Calculated properties

Formula, Symmetry, System, Method, Remark, Formation energy [eV]
Ge₁₅C, #1, "neutral F in an interstitial position, 32-atom supercell, C-rich conditions", hybrid DFT (HSE06), doubtful: it includes the strain energy of another functional's geometry, -1.22
In5Ga3As4Sb4, P1, "neutral As-on-Ga antisite (site 2 of 3), 32-atom cell, from the pure elements", DFT-PBEsol, -, 1.29